With r2SCAN, we obtain for V4Pd5Pt3 (space group C2) (+1.5% biaxial strain in the (001) plane) a density of electronic states g(E) within roughly 0.4 eV on either side of the Fermi level of 0.776 states/eV per atom, a strain energy of 5.076 meV per atom and an average in-plane normal stress (+ tensile, − compressive) of 3.702 GPa.